Computed values

crystal, symmetry, system, method, result
germanium, -, "tin on a lattice site (SnGe), growth conditions giving the lowest defect formation energy", r²SCAN with HSE06 band edges, defect formation energy of the 0 charge state for EF at the valence band edge 0.33 eV
CuIn0.75Ga0.25Se2, "I-42d, no. 122", statistically disordered mixed crystal, DFT (r2SCAN), average In–Se nearest-neighbor distance 2.61 Å; average Ga–Se nearest-neighbor distance 2.45 Å
titanium monosulphide, "P6_3/mmc, no. 194", "(10-10) slab, S-terminated, with 2 Ti beneath", DFT (r2SCAN), vacuum work function 3.94 eV
RhZn13, "C2/m, no. 12", "(100) slab, Zn-terminated, with 2 Zn beneath", DFT (r2SCAN), directionally averaged tensile surface stress 1.7 N/m
tristrontium tungstate, "C2/m, no. 12", -, DFT (r2SCAN), volume per atom 14.9 Å³/atom
GaPSeS3, "P1, no. 1", "sulfur-site vacancy (VS), 1a (0.36, 0.86, 0.26)", DD-RSH-CAM, (−1/−2) CTL above the VBM 2.93 eV; (−1/−2) CTL below the CBM 0.74 eV
Ho3Mn3Ga2Si, "P-62m, no. 189", "(10-10) slab, Ho-terminated, with Ga and Mn beneath", DFT (r2SCAN), vacuum work function 3.32 eV
indium titanate, "Pnma, no. 62", "tin replacing indium (SnIn), Wyckoff position 4c at (0.17, 0.25, 0.74), growth conditions giving the defect its lowest formation energy", r²SCAN with HSE06 band edges, formation energy (EF = Eg/2) -1.22 eV